Simulation summary

With r2SCAN+rVV10, we obtain for a surface Mo atom (bonded to 2 O and 10 Mo, and to C of the adsorbate; 1.1 Å below the adsorbate-free surface's top heavy atom) beside reacted ZnEt2 (split into C2H5Zn (on Mo) and C2H5 (on Mo)) on Mo(110)-(2×1) with 0.5 ML of O in threefold hollow sites (coverage 0.89 per nm²) (remark: other products may be lower) a shortest bond length Mo-O of 2.06 Å, a longest bond length Mo-O of 2.09 Å, a shortest bond length Mo-Mo of 2.57 Å, a longest bond length Mo-Mo of 3.19 Å and a bond length Mo-C (to the adsorbate) of 2.48 Å.